Simulation summary

We ran r²SCAN+rVV10 on H2O adsorbed on a full inhibitor layer of acetic acid (bound by AcOH → C2H3O2* + ½ H2; 7.6 per nm²) on bare ruthenium(0001) (supercell area of 1.57 nm²) (remark: includes a rearrangement of the surface) and found that its shortest adsorbate–surface O–Ru distance (O of the adsorbate, Ru of the surface) is 2.14 angstrom, its shortest adsorbate–surface H–O distance (H of the adsorbate, O of the surface) is 1.62 angstrom and its net Bader charge of the adsorbed molecule is 0.09 e.